ScTaRh2 (space group P4/mmm) by r2SCAN → mean Bader atomic volume of scandium 10.1 Å^3, mean Bader atomic volume of tantalum 14.0 Å^3, mean Bader atomic volume of rhodium 20.2 Å^3
Ca₃PbF₂ (calcium lead fluoride) (space group Cmcm, no. 63) by r2SCAN → cell volume per atom 23.1 Å^3/atom
BaCuGa (space group P213) by r2SCAN → ħω_p 1.72 eV, rms electron group velocity at EF 3.59 ×10⁵ m/s, resistivity–mean free path product (ρλ) 63.3 ×10⁻¹⁶ Ω m²
K2 O2 S1 Ti1 (space group C2/c, no. 15) by r2SCAN → hull distance 0.0 meV atom⁻¹, cohesive energy per atom 4.87 eV/atom, calculated density 2.75 g/cm3
Sc₇Cl₁₂ (scandium chloride) (space group R3, no. 146) by r2SCAN → average Bader charge of Sc 1.34 e, average Bader charge of Cl -0.78 e
Cs2LiAgSe2 (space group Ibam) by r²SCAN+rVV10 → hull distance 3 meV atom⁻¹, cohesive energy per atom 3.06 eV/atom, calculated density 5.13 g/cm3
Ag2 Rb2 S2 Se2 Zr1 (space group C2, no. 5) by r²SCAN+rVV10 → Se 4p-band center vs. VBM (occupied states) -1.96 eV, electron occupation of the 3p subshell per sulfur atom 4.9, S 3p-band center vs. VBM (occupied states) -2.34 eV
Fe-Co compound FeCo₅ (space group P1̄, no. 2) by r2SCAN → density of states at the Fermi level 0.81 per eV per atom
CrNbO₄ (chromium niobium oxide) (space group C2/m, no. 12) by r²SCAN+U → closest Nb–O contact distance 1.79 angstrom, closest Cr–O contact distance 1.91 angstrom
Sc3RhZn8 (space group R3m) by r2SCAN → CIELAB lightness 78, CIE 1976 a* coordinate 2, CIE b* 4, C*ab 5
H1 K1 S3 (space group P2₁, no. 4) by r2SCAN → E_f -0.52 eV/atom
Pd-Au-Sn compound Pd₁₂AuSn₃ (space group P4/mmm, no. 123) by r2SCAN → abs. cross section per particle volume (small sphere in water, 400–700 nm) 16 μm²/μm³, abs. cross section per particle volume (small sphere in water, 700–1350 nm) 3.8 μm²/μm³